MACE-MPA-0 (machine-learned potential) gives Mg4ZnS5 (space group C2/m) a V/N of 17.5 Å^3/atom.